Computed values

At the r²SCAN level, ferroelectric lithium tantalate [R3c] shows a magnetization M of 0.00 Bohr magnetons per atom.
According to r2SCAN+rVV10, AgSbTe [C2/m] has a specific surface energy of the easiest face in its most favourable termination of 0.18 J m-2 and a Φ (lowest-energy face, lowest-energy termination) of 4.61 eV.
At the r²SCAN level, the Sc2Pt3Si2(100) surface [Pbam] shows a surface energy of 1.83 J m-2.
At the r²SCAN level, NaNi2Al9 [P6/mmm] shows an elongation of the equilibrium morphology of 1, a Wulff shape flatness of 1.03, a Wulff area ratio A_{hkl}/A_total for the dominant form of 50 %, a surface energy weighted by Wulff facet area fractions of 1.107 J m-2, a formation energy ΔE_f for a 5 nm crystallite of -0.151 eV atom⁻¹ and an equilibrium morphology sphericity of 0.95.
According to r²SCAN, V6NiGe [Pm-3] has a bulk modulus B of 200 GPa.
According to r²SCAN, In28Ga3BO48 [P-1] has a ρ of 6.83 g/cm³, an energy relative to competing phases of 71 meV per atom and an energy of cohesion of 4.56 eV atom⁻¹.
At the r²SCAN level, LaPd2Ge2 [I4/mmm] shows a ρ of 8.48 g/cm³, an energy relative to competing phases of -26 meV per atom, an energy of cohesion of 4.86 eV atom⁻¹ and a total density of states (TDOS) at E_F of 0.52 per eV per atom.
According to the study of doping limits (r2SCAN+rVV10, against HSE06's band edges), Mg2CdZn2Se5 [Imm2] has an n-type doping limit below the CBM of -0.20 eV, a p-type Fermi-level pinning energy above the valence-band maximum of -0.12 eV and a higher of the two doping limits, each measured into the gap from its band edge of -0.12 eV.
According to r2SCAN+rVV10, the Sc5Te8(20-1) surface [C2/m] has an electron work function of 4.55 eV.
According to r²SCAN, Ta4SiC2 [P63/mmc] has a calculated E_gap of 0.00 eV.
At the r²SCAN level, CsCuSe [Pmma] shows a lightest principal electron mass of 0.19 m_e, an electron effective mass in the heaviest direction of 0.69 m_e, an interband spacing to the next-higher band at the electron band edge of 0.68 eV, a minimum CB to CB+1 separation ΔE_min around the CBM of 0.65 eV, an abs(E_c↑ − E_c↓) of 0.00 eV and an effective hole mass m_h* along the direction of smallest mass of 0.65 m_e.
At the r²SCAN level, the Na8Tl7Ni8CoF48(130) surface [P312] shows a surface energy of 1.11 J m-2.
According to r²SCAN, the TaTe5(010) surface [Cmcm] (slab: large) has a chlorine adsorption energy calculated with the r²SCAN functional of 0.10 eV.
At the r2SCAN+rVV10 level, HgBeS2 [I-42d] shows an elongation of the equilibrium morphology of 1, a Wulff shape flatness of 1.05, a Wulff area ratio A_{hkl}/A_total for the dominant form of 66 %, a surface energy weighted by Wulff facet area fractions of 0.57 J m-2, a formation energy ΔE_f for a 5 nm crystallite of -0.609 eV atom⁻¹ and an equilibrium morphology sphericity of 0.906.
According to r2SCAN+rVV10, barium arsenide [Pnma] has a ρ of 5.04 g/cm³ and an energy of cohesion of 3.90 eV atom⁻¹. Experiment gives Ba3As2 (phase not stated) a density of 4.1 g/cm³ (288 K).
At the r²SCAN level, LaGeSi [I4_1md] shows a calculated E_gap of 0.00 eV.